1. bare α-Al2O3(0001), surface O atom (bonded to 5 Al; 2.2 Å below the adsorbate-free surface's top heavy atom; one of 3 alike) beside the adsorbed product of the step SiMe3(NMe2) → SiMe3* + NMe2*, coverage 0.73 per nm²: PBEsol ΔSCF on r²SCAN+rVV10 geometries (remark: its lab check passed, but had no case like this; the product may have lower forms) core-level O 1s binding energy (from the vacuum level of the adsorbate-free surface, calibrated to one measured line) 535.90 eV, core-level O 1s binding-energy shift (relative to the substrate's own line) 0.44 eV
2. fluorinated m-HfO$_2$(-111) at a coverage of 18.3 F atoms nm⁻², surface O atom (bonded to 2 Hf; 3.6 Å below the adsorbate-free surface's top heavy atom) beside intact adsorbed SiMe2(NMe2)2, areal coverage of 0.76 per square nanometer: r²SCAN ΔSCF on r²SCAN+rVV10 geometries (remark: its lab check passed, but had no case like this; the surface is metastable, as it has a lower form; a bond of the surface opens) core-level O 1s binding energy (from the vacuum level of the adsorbate-free surface, calibrated to one measured line) 536.83 eV, core-level O 1s binding-energy shift (relative to the substrate's own line) -1.01 eV, initial-state part of the O 1s shift (relative to the substrate's own line) -0.88 eV, final-state (screening) part of the O 1s shift (relative to the substrate's own line) -0.13 eV